{"formula": "the gas-phase dissociative ionization e⁻ + HONO → NO⁺ + OH + 2 e⁻", "case": "parent molecule: nitrous acid", "xc": "CCSD(T)//ωB97X-D3(BJ)", "reaction threshold energy from thermochemistry at 0 K [eV]": 11.21}